Crystal & Symmetry & Theory & Result \\
\hline
LaEuPd₄P₄ & P4/mmm, #123 & r2SCAN & La 5d partial density of states at the Fermi level per eV per La atom 0.35; La 4f partial density of states at the Fermi level per eV per La atom 0.093; Eu 5d partial density of states at the Fermi level per eV per Eu atom 0.24; Eu 4f partial density of states at the Fermi level per eV per Eu atom 1.27; Pd 4d partial density of states at the Fermi level per eV per Pd atom 0.26; P 3p partial density of states at the Fermi level per eV per P atom 0.28 \\
Cs3Ru2As3 & P21/m & r2SCAN+rVV10 & Ru 4d partial density of states at the Fermi level per eV per Ru atom 1.07; As 4s partial density of states at the Fermi level per eV per As atom 0.004; As 4p partial density of states at the Fermi level per eV per As atom 0.73 \\
Sr2ScZrO6 & P21/c & r2SCAN & Sr 4d partial density of states at the Fermi level per eV per Sr atom 0.071; Sc 3d partial density of states at the Fermi level per eV per Sc atom 0.024; Zr 4d partial density of states at the Fermi level per eV per Zr atom 0.020; O 2p partial density of states at the Fermi level per eV per O atom 0.98 \\
Y6C2PTe3 & C2/m & r2SCAN & Y 4d partial density of states at the Fermi level per eV per Y atom 0.41; C 2p partial density of states at the Fermi level per eV per C atom 0.054; P 3p partial density of states at the Fermi level per eV per P atom 0.027; Te 5s partial density of states at the Fermi level per eV per Te atom 0.002; Te 5p partial density of states at the Fermi level per eV per Te atom 0.056 \\
ZrTa₅ & Cmmm, #65 & r2SCAN & Zr 4d partial density of states at the Fermi level per eV per Zr atom 1.22; Ta 5d partial density of states at the Fermi level per eV per Ta atom 1.23 \\
Ti₄CoC₂ & Cmcm, #63 & r2SCAN & Ti 3d partial density of states at the Fermi level per eV per Ti atom 0.47; Co 3d partial density of states at the Fermi level per eV per Co atom 0.36; C 2p partial density of states at the Fermi level per eV per C atom 0.065 \\
YScPd₂ & P4/mmm, #123 & r2SCAN & Y 4d partial density of states at the Fermi level per eV per Y atom 0.59; Sc 3d partial density of states at the Fermi level per eV per Sc atom 0.81; Pd 4d partial density of states at the Fermi level per eV per Pd atom 0.18 \\
BaRh₂In₂ & Fddd, #70 & r2SCAN & Ba 5d partial density of states at the Fermi level per eV per Ba atom 0.089; Rh 4d partial density of states at the Fermi level per eV per Rh atom 0.10; In 5s partial density of states at the Fermi level per eV per In atom 0.015; In 5p partial density of states at the Fermi level per eV per In atom 0.069 \\
Ca8AgAu2 & Cm & r2SCAN & Ca 3d partial density of states at the Fermi level per eV per Ca atom 0.63; Ag 4d partial density of states at the Fermi level per eV per Ag atom 0.024; Au 5d partial density of states at the Fermi level per eV per Au atom 0.039 \\
WSe2 & C2/m & r2SCAN+rVV10 & W 5d partial density of states at the Fermi level per eV per W atom 0.19; Se 4p partial density of states at the Fermi level per eV per Se atom 0.086 \\
NbPd3Se4 & P-43m & r2SCAN+rVV10 & Pd 4d partial density of states at the Fermi level per eV per Pd atom 1.31; Nb 4d partial density of states at the Fermi level per eV per Nb atom 0.82; Se 4p partial density of states at the Fermi level per eV per Se atom 1.14 \\
Ca₂Co & C2/m, #12 & r2SCAN+rVV10 & Ca 3d partial density of states at the Fermi level per eV per Ca atom 0.48; Co 3d partial density of states at the Fermi level per eV per Co atom 0.67 \\
ScCo5Ga7 & Imm2 & r2SCAN & Sc 3d partial density of states at the Fermi level per eV per Sc atom 0.53; Co 3d partial density of states at the Fermi level per eV per Co atom 0.74; Ga 4s partial density of states at the Fermi level per eV per Ga atom 0.034; Ga 4p partial density of states at the Fermi level per eV per Ga atom 0.17 \\
Y₂SbP & R-3m, #166 & r2SCAN+rVV10 & Y 4d partial density of states at the Fermi level per eV per Y atom 0.14; Sb 5s partial density of states at the Fermi level per eV per Sb atom 0.001; Sb 5p partial density of states at the Fermi level per eV per Sb atom 0.15; P 3p partial density of states at the Fermi level per eV per P atom 0.060 \\
Y₂Pd₄Zn₅ & Fmmm, #69 & r2SCAN & Y 4d partial density of states at the Fermi level per eV per Y atom 1.11; Pd 4d partial density of states at the Fermi level per eV per Pd atom 0.13; Zn 3d partial density of states at the Fermi level per eV per Zn atom 0.010 \\
VCo₄Zn₃ & I4/mmm, #139 & r2SCAN & V 3d partial density of states at the Fermi level per eV per V atom 0.50; Co 3d partial density of states at the Fermi level per eV per Co atom 0.53; Zn 3d partial density of states at the Fermi level per eV per Zn atom 0.020 \\
PaPo₂ & Immm, #71 & r2SCAN+rVV10 & Pa 6d partial density of states at the Fermi level per eV per Pa atom 0.15; Pa 5f partial density of states at the Fermi level per eV per Pa atom 1.19; Po 6p partial density of states at the Fermi level per eV per Po atom 0.077 \\
HfTiCSb & P-6m2, #187 & r2SCAN & Hf 5d partial density of states at the Fermi level per eV per Hf atom 0.51; Ti 3d partial density of states at the Fermi level per eV per Ti atom 0.96; C 2p partial density of states at the Fermi level per eV per C atom 0.088; Sb 5s partial density of states at the Fermi level per eV per Sb atom 0.025; Sb 5p partial density of states at the Fermi level per eV per Sb atom 0.54 \\
Y₃Au₄Zn₇ & C2/m, #12 & r2SCAN & Y 4d partial density of states at the Fermi level per eV per Y atom 0.94; Au 5d partial density of states at the Fermi level per eV per Au atom 0.065; Zn 3d partial density of states at the Fermi level per eV per Zn atom 0.008 \\
HfPdCuAl & P-6m2, #187 & r2SCAN & Hf 5d partial density of states at the Fermi level per eV per Hf atom 1.08; Pd 4d partial density of states at the Fermi level per eV per Pd atom 0.18; Cu 3d partial density of states at the Fermi level per eV per Cu atom 0.17; Al 3p partial density of states at the Fermi level per eV per Al atom 0.43 \\
Y₂ScCuAl₃Ge₂ & Amm2, #38 & r2SCAN & Y 4d partial density of states at the Fermi level per eV per Y atom 0.59; Sc 3d partial density of states at the Fermi level per eV per Sc atom 0.72; Cu 3d partial density of states at the Fermi level per eV per Cu atom 0.14; Al 3p partial density of states at the Fermi level per eV per Al atom 0.21; Ge 4s partial density of states at the Fermi level per eV per Ge atom 0.020; Ge 4p partial density of states at the Fermi level per eV per Ge atom 0.24 \\
V₃Ni₄Ga₂ & P-3m1, #164 & r2SCAN & V 3d partial density of states at the Fermi level per eV per V atom 0.75; Ni 3d partial density of states at the Fermi level per eV per Ni atom 0.40; Ga 4s partial density of states at the Fermi level per eV per Ga atom 0.006; Ga 4p partial density of states at the Fermi level per eV per Ga atom 0.11 \\
FePd₆ & C2/m, #12 & r2SCAN & Fe 3d partial density of states at the Fermi level per eV per Fe atom 0.49; Pd 4d partial density of states at the Fermi level per eV per Pd atom 0.67 \\
Ti₄NbC₃N₂ & R-3m, #166 & r2SCAN & Ti 3d partial density of states at the Fermi level per eV per Ti atom 0.45; Nb 4d partial density of states at the Fermi level per eV per Nb atom 0.47; C 2p partial density of states at the Fermi level per eV per C atom 0.11; N 2p partial density of states at the Fermi level per eV per N atom 0.11 \\
Sc₂Ir₃Ge & R-3m, #166 & r2SCAN & Sc 3d partial density of states at the Fermi level per eV per Sc atom 0.54; Ir 5d partial density of states at the Fermi level per eV per Ir atom 0.53; Ge 4s partial density of states at the Fermi level per eV per Ge atom 0.030; Ge 4p partial density of states at the Fermi level per eV per Ge atom 0.30 \\
RhPd8Au2 & C2/m & r2SCAN & Rh 4d partial density of states at the Fermi level per eV per Rh atom 1.78; Pd 4d partial density of states at the Fermi level per eV per Pd atom 1.00; Au 5d partial density of states at the Fermi level per eV per Au atom 0.33 \\
Hf₃Pd₁₂Ag & P4/mmm, #123 & r2SCAN & Hf 5d partial density of states at the Fermi level per eV per Hf atom 0.23; Pd 4d partial density of states at the Fermi level per eV per Pd atom 0.20; Ag 4d partial density of states at the Fermi level per eV per Ag atom 0.11 \\
Ag₂Ga₂Bi & I4/mmm, #139 & r2SCAN & Ag 4d partial density of states at the Fermi level per eV per Ag atom 0.072; Ga 4s partial density of states at the Fermi level per eV per Ga atom 0.12; Ga 4p partial density of states at the Fermi level per eV per Ga atom 0.33; Bi 6s partial density of states at the Fermi level per eV per Bi atom 0.033; Bi 6p partial density of states at the Fermi level per eV per Bi atom 0.64 \\
Y₂Ge₂Bi & P4/mbm, #127 & r2SCAN & Y 4d partial density of states at the Fermi level per eV per Y atom 0.57; Ge 4s partial density of states at the Fermi level per eV per Ge atom 0.048; Ge 4p partial density of states at the Fermi level per eV per Ge atom 0.28; Bi 6s partial density of states at the Fermi level per eV per Bi atom 0.026; Bi 6p partial density of states at the Fermi level per eV per Bi atom 0.43 \\
CrPd₆Te₂ & I4mm, #107 & r2SCAN & Cr 3d partial density of states at the Fermi level per eV per Cr atom 1.78; Pd 4d partial density of states at the Fermi level per eV per Pd atom 0.52; Te 5s partial density of states at the Fermi level per eV per Te atom 0.038; Te 5p partial density of states at the Fermi level per eV per Te atom 0.69 \\
Mg₆NiCu & Amm2, #38 & r2SCAN & Ni 3d partial density of states at the Fermi level per eV per Ni atom 0.52; Cu 3d partial density of states at the Fermi level per eV per Cu atom 0.047 \\
Fe₄NiIr₇ & P-3m1, #164 & r2SCAN & Fe 3d partial density of states at the Fermi level per eV per Fe atom 0.77; Ni 3d partial density of states at the Fermi level per eV per Ni atom 0.92; Ir 5d partial density of states at the Fermi level per eV per Ir atom 0.88 \\